1. Cl-covered fcc Cu(110), 3.7 Cl atoms nm⁻², random deposition followed by annealing, sample-averaged (N = 2), 108 Å² surface area per cell: r²SCAN d_Cu-Cl (mean, added atom–substrate bonds) 2.25 angstrom